Computed values

a collision-limit estimate on ωB97M-V//PBE0-D3(BJ) run on gas-phase reaction IrCp(CO)(PH3) → IrCp(PH3) + CO (remark: not checked against measurements; a species has a lower, rearranged form) finished: log10 of an upper bound on the high-pressure rate constant in s⁻¹ (200 °C) = -11.9, log10 of an upper bound on the high-pressure rate constant in s⁻¹ (300 °C) = -6.6, log10 of an upper bound on the high-pressure rate constant in s⁻¹ (400 °C) = -2.9
a collision-limit estimate on ωB97M(2)//PBE0-D3(BJ) run on gas-phase reaction BiMe2(OiPr) → BiMe2 + OiPr (remark: not checked against measurements) finished: log10 of an upper bound on the high-pressure rate constant in s⁻¹ (200 °C) = -10.3, log10 of an upper bound on the high-pressure rate constant in s⁻¹ (300 °C) = -5.1, log10 of an upper bound on the high-pressure rate constant in s⁻¹ (400 °C) = -1.5
a collision-limit estimate on PBE0-D3(BJ) run on gas-phase reaction AuMe3(PMe3) → AuMe3 + PMe3 (remark: not checked against measurements) finished: log10 of an upper bound on the high-pressure rate constant in s⁻¹ (200 °C) = -1.0, log10 of an upper bound on the high-pressure rate constant in s⁻¹ (300 °C) = 2.5, log10 of an upper bound on the high-pressure rate constant in s⁻¹ (400 °C) = 4.9
a collision-limit estimate on CCSD(T)//PBE0-D3(BJ) run on gas-phase reaction Ga(SiMe3)Cl2 → GaCl2 + SiMe3 (remark: not checked against measurements) finished: log10 of an upper bound on the high-pressure rate constant in s⁻¹ (200 °C) = -16.0, log10 of an upper bound on the high-pressure rate constant in s⁻¹ (300 °C) = -10.0, log10 of an upper bound on the high-pressure rate constant in s⁻¹ (400 °C) = -5.8
a collision-limit estimate on r2SCAN-D4//PBE0-D3(BJ) run on the gas-phase reaction MoF4Cl → MoF3Cl + F (remark: not checked against measurements) finished: log10 of an upper bound on the high-pressure rate constant in s⁻¹ (200 °C) = -27.4, log10 of an upper bound on the high-pressure rate constant in s⁻¹ (300 °C) = -19.6, log10 of an upper bound on the high-pressure rate constant in s⁻¹ (400 °C) = -14.1
a collision-limit estimate on ωB97M-V//PBE0-D3(BJ) run on gas-phase reaction ReBr6 → ReBr5 + Br (remark: not checked against measurements; unsure, as CCSD(T) disagrees; spin-orbit coupling is treated only roughly; at the collision or kT/h limit) finished: log10 of an upper bound on the high-pressure rate constant in s⁻¹ (200 °C) = 13.0, log10 of an upper bound on the high-pressure rate constant in s⁻¹ (300 °C) = 13.1, log10 of an upper bound on the high-pressure rate constant in s⁻¹ (400 °C) = 13.1
a collision-limit estimate on ωB97M(2)//PBE0-D3(BJ) run on gas-phase reaction [Zn(OMe)2]2 → 2 Zn(OMe)2 (remark: not checked against measurements) finished: log10 of an upper bound on the high-pressure rate constant in s⁻¹ (200 °C) = -0.6, log10 of an upper bound on the high-pressure rate constant in s⁻¹ (300 °C) = 2.7, log10 of an upper bound on the high-pressure rate constant in s⁻¹ (400 °C) = 5.0
a collision-limit estimate on ωB97M(2)//PBE0-D3(BJ) run on gas-phase reaction ZrCl3(Me-amd) → ZrCl3 + Me-amd, Me-amd: N,N'-dimethylacetamidinato (remark: not checked against measurements) finished: log10 of an upper bound on the high-pressure rate constant in s⁻¹ (200 °C) = -32.7, log10 of an upper bound on the high-pressure rate constant in s⁻¹ (300 °C) = -23.7, log10 of an upper bound on the high-pressure rate constant in s⁻¹ (400 °C) = -17.4
a collision-limit estimate on PBE0-D3(BJ) run on the gas-phase reaction Hf(OMe)3(OtBu) → Hf(OMe)2(OtBu) + OMe (remark: not checked against measurements) finished: log10 of an upper bound on the high-pressure rate constant in s⁻¹ (200 °C) = -30.9, log10 of an upper bound on the high-pressure rate constant in s⁻¹ (300 °C) = -21.9, log10 of an upper bound on the high-pressure rate constant in s⁻¹ (400 °C) = -15.6
a collision-limit estimate on ωB97M(2)//PBE0-D3(BJ) run on gas-phase reaction Mo(CO)5(NCMe) → Mo(CO)4(NCMe) + CO, NCMe: acetonitrile (remark: not checked against measurements) finished: log10 of an upper bound on the high-pressure rate constant in s⁻¹ (200 °C) = 1.7, log10 of an upper bound on the high-pressure rate constant in s⁻¹ (300 °C) = 4.7, log10 of an upper bound on the high-pressure rate constant in s⁻¹ (400 °C) = 6.8
a collision-limit estimate on r2SCAN-D4//PBE0-D3(BJ) run on gas-phase reaction Si(SiMe3)F3 → SiF3 + SiMe3 (remark: not checked against measurements) finished: log10 of an upper bound on the high-pressure rate constant in s⁻¹ (200 °C) = -17.9, log10 of an upper bound on the high-pressure rate constant in s⁻¹ (300 °C) = -11.4, log10 of an upper bound on the high-pressure rate constant in s⁻¹ (400 °C) = -6.8
a collision-limit estimate on ωB97M(2)//PBE0-D3(BJ) run on gas-phase reaction Mo(C6H6)(CO)3 → Mo(CO)3 + C6H6 (remark: not checked against measurements) finished: log10 of an upper bound on the high-pressure rate constant in s⁻¹ (200 °C) = -13.6, log10 of an upper bound on the high-pressure rate constant in s⁻¹ (300 °C) = -8.0, log10 of an upper bound on the high-pressure rate constant in s⁻¹ (400 °C) = -4.0